DFT results

Al<sub>7</sub>GaN<sub>8</sub> in Pmm2, uniaxial [001] strain of +1.5%, laterally clamped by GGA-PBEsol (remark: doubtful) → hole mass (harmonic mean over directions) 1.091 m_e